Simulation summary

We ran rev-vdW-DF2 with HSE06 band edges on an Ag interstitial defect in tetragonal BTO [P4mm] (using elemental reference phases for the atomic chemical potentials) (remark: the perfect host is probably unstable at 0 K; a lower state may be missing; not checked against measurements) and found that its E_form (EF at midgap) is 4.79 eV and its preferred defect charge q with the electron chemical potential at mid-gap is 2 e. When substitutional Ir on the Al site in cubic ordered In0.25Al0.75P [P-43m] (ordered alloy, elemental reference states for all atomic chemical potentials) is calculated with HSE (remark: a hybrid suits this metal reservoir poorly; not checked against measurements), the E_form (EF at midgap) is 2.48 eV, the preferred defect charge q with the electron chemical potential at mid-gap is 0.00 e, the E_f(q = +2, EF = E_VBM) is 1.42 eV, the E_f(q = +1, EF = E_VBM) is 1.66 eV, the E_f(q = 0, EF = E_VBM) is 2.48 eV and the E_f(q = -1, EF = E_VBM) is 4.08 eV. When substitutional Au on the Ga site in cubic ordered Ga0.25Al0.75P [P-43m] (ordered alloy, elemental reference states for all atomic chemical potentials) is calculated with rev-vdW-DF2 with HSE06 band edges (remark: not checked against measurements), the E_form (EF at midgap) is 2.41 eV and the preferred defect charge q with the electron chemical potential at mid-gap is -1 e. We ran r2SCAN with HSE06 band edges on substitutional Ge on the Sb site in cubic ordered AlSb0.125As0.875 [F-43m] (ordered alloy, elemental reference states for all atomic chemical potentials) (remark: not checked against measurements) and found that its E_form (EF at midgap) is 0.80 eV and its preferred defect charge q with the electron chemical potential at mid-gap is -1 e. We ran r2SCAN+rVV10 with HSE06 band edges on Cl on Se's site in orthorhombic Sb2Se3 [Pnma] (on the 4c site with 3 Sb neighbours at a mean 2.76 Å, with the pure elements as reservoirs) (remark: a lower state may be missing; not checked against measurements) and found that its E_form (EF at midgap) is -0.89 eV and its preferred defect charge q with the electron chemical potential at mid-gap is 1 e. When substitutional Ir on the Pb site in tetragonal PTO (using elemental reference phases for the atomic chemical potentials) is calculated with r2SCAN with HSE06 band edges (remark: not checked against measurements), the E_form (EF at midgap) is 3.55 eV and the preferred defect charge q with the electron chemical potential at mid-gap is -1 e. When Gd on Hf's site in HfZrO4 [P21] (an ordered alloy, with the pure elements as reservoirs) is calculated with rev-vdW-DF2 with HSE06 band edges (remark: the guest's 4f shell is frozen; not checked against measurements), the E_form (EF at midgap) is 1.00 eV and the preferred defect charge q with the electron chemical potential at mid-gap is -1 e. When substitutional Er on the Al site in cubic ordered Ga0.875Al0.125As [F-43m] (ordered alloy, elemental reference states for all atomic chemical potentials) is calculated with HSE (remark: the guest's 4f shell is frozen; not checked against measurements), the E_form (EF at midgap) is 0.07 eV, the preferred defect charge q with the electron chemical potential at mid-gap is 0.00 e and the E_f(q = 0, EF = E_VBM) is 0.07 eV. We ran r2SCAN+rVV10 with HSE06 band edges on substitutional K on the Bi site in rhombohedral bismuth telluride [R-3m] (using elemental reference phases for the atomic chemical potentials) (remark: not checked against measurements) and found that its E_form (EF at midgap) is -0.81 eV and its preferred defect charge q with the electron chemical potential at mid-gap is -2 e. When Co on Y's site in rhombohedral YOF [R-3m] (with the pure elements as reservoirs) is calculated with HSE (remark: a hybrid suits this metal reservoir poorly; not checked against measurements), the E_form (EF at midgap) is 6.55 eV, the preferred defect charge q with the electron chemical potential at mid-gap is -1 e, the E_f(q = +1, EF = E_VBM) is 6.33 eV, the E_f(q = 0, EF = E_VBM) is 7.39 eV, the E_f(q = -1, EF = E_VBM) is 9.87 eV and the E_f(q = -2, EF = E_VBM) is 15.35 eV. When Ta on In's site in InAlP2 [P-4m2] (with the pure elements as reservoirs) is calculated with r2SCAN with HSE06 band edges (remark: not checked against measurements), the E_form (EF at midgap) is 1.60 eV and the preferred defect charge q with the electron chemical potential at mid-gap is 1 e. When substitutional Co on the As site in monoclinic arsenic tritelluride (4i site, CN = 6 (Te), d_avg = 2.88 Å, each μ equal to that of the pure element) is calculated with rev-vdW-DF2 with HSE06 band edges (remark: not checked against measurements), the E_form (EF at midgap) is -0.09 eV and the preferred defect charge q with the electron chemical potential at mid-gap is 0.00 e.